| Compound | Space group | System | experiment | Functional | Remark | Result |
|---|---|---|---|---|---|---|
| TiCoNi2Sb4 | No. 164 | - | - | r2SCAN+rVV10 | - | calculated density 8.26 g/cm3; signed distance to the hull of all other phases (positive above) 119 meV per atom; crystal binding energy relative to isolated atoms 4.14 eV/atom; N(E_F) 0.62 per eV per atom |
| MnRu2Se5 | R3m | - | - | r2SCAN+rVV10 | the magnetic order is undecided | total magnetic moment per atom 0.00 μ_B/atom |
| BaNiInO4 | No. 148 | - | - | r2SCAN+U | - | calculated direct gap E_g^dir 0.60 eV |
| NiCoMnMo4B7N7SeS7Cl6 | No. 143 | - | - | r2SCAN+rVV10 | - | formation energy from the elements -1.20 eV/atom |
| palmierite-type Ba3Nb2O8 | R-3m | - | - | G0W0 from r2SCAN | - | calculated difference between the direct and fundamental G0W0 band gaps without excitonic effects 0.09 eV |
| PdO2 | No. 164 | - | - | r2SCAN+rVV10 | - | formation energy from the elements -0.47 eV/atom |
| Ga2IrO5 | No. 2 | - | - | r2SCAN | - | maximum on-site magnetic moment 0.42 μ_B; saturation magnetization 0.00 T; energetic preference for ferromagnetism over the lowest-lying alternative ordering -13 meV per magnetic atom |
| Ge2Se5 | No. 15 | - | - | r2SCAN+rVV10 | - | formation energy from the elements -0.21 eV/atom |
| LaRh | P63/mmc | - | LaRh (Cmcm): formation enthalpy -113 kJ/mol (298 K, high temperature calorimetry) | r2SCAN | - | formation energy from the elements -0.81 eV/atom |
| NaCoO2 | No. 33 | - | - | HSE06 | - | total magnetic moment per atom 0.00 μ_B/atom |
| IrPtInSb | No. 31 | - | - | r2SCAN | - | shear modulus μ 49 GPa; modulus of elasticity in tension 132 GPa |
| Ti4MnBi2 | No. 140 | (1 1 0)-oriented surface | - | r2SCAN | - | specific surface energy 0.81 J/m2 |
| SnGeS3 | No. 62 | (1 0 3)-oriented surface | - | r2SCAN+rVV10 | - | specific surface energy 0.22 J/m2 |
| ZrReO4 | No. 109 | - | - | HSE06 | - | calculated direct gap E_g^dir 1.83 eV |
| HfMoCo4ZnAl | No. 123 | double counting: fixed, bands: pbesol, kelvin: 600 | - | PBEsol+DMFT at 600 K with a fixed double counting, paramagnetic | - | paramagnetic DMFT band gap 0.0 eV; DMFT quasiparticle mass enhancement m*/m_b 1.90; electronic specific heat coefficient γ per formula unit from dynamical mean-field theory 40.3 mJ/(mol K²); maximum persistent local magnetic moment along one axis in the paramagnetic state (DMFT) 0.49 μ_B; largest equal-time local moment along one axis in DMFT 1.75 μ_B |
| ordered Ge0.5Si0.5 | No. 166 | - | - | r2SCAN+rVV10 | - | shear modulus μ 63 GPa; modulus of elasticity in tension 152 GPa |
| Mg3Co2Ru | No. 164 | (10-11)-oriented surface | - | PBEsol | - | specific surface energy 1.07 J/m2 |
| CsCuNi3O8 | No. 194 | - | - | r2SCAN+U | - | calculated density 4.18 g/cm3; signed distance to the hull of all other phases (positive above) 27 meV per atom |
| NbV2Ga | No. 131 | - | - | r2SCAN | - | total magnetic moment per atom 0.00 μ_B/atom |
| Fe4Ge3 | No. 164 | - | - | r2SCAN | the magnetic order is undecided | total magnetic moment per atom 0.01 μ_B/atom |
| ScV2Ge | No. 47 | - | - | r2SCAN | - | calculated density 5.55 g/cm3; signed distance to the hull of all other phases (positive above) 54 meV per atom; crystal binding energy relative to isolated atoms 4.79 eV/atom; N(E_F) 0.76 per eV per atom |
| DyPtAu | No. 189 | - | - | r2SCAN | - | volume per atom 20.3 Å^3/atom |
| Sr2LaO3 | P4/nmm | - | - | r2SCAN | - | formation energy from the elements -3.00 eV/atom |
| ZnAl2TaS6 | No. 1 | - | - | r2SCAN+rVV10 | - | volume per atom 18.4 Å^3/atom |